First-principles data

## α-SnO [P4/nmm, #129], point defect B_i, using elemental reference phases for the atomic chemical potentials
rev-vdW-DF2 with HSE06 band edges results
remark: an unsure finite-size correction; a lower state may be missing; not checked against measurements
formation energy for E_F in the middle of the band gap: 1.43 eV
q minimizing the formation energy E_f(q) at E_F = E_g/2 above the VBM: 1 e

## tailed-C7 adsorbed on Ru(10-15), tailed-C7: a ring of six bare carbon atoms with a seventh on it
rev-vdW-DF2 results
net adsorbate charge (Bader partitioning of the electron density): -1.88 e
work function change upon adsorption at one adsorbate per 1.35 nm²: 0.28 eV
ω_max of the adsorbate (harmonic): 1212 1/cm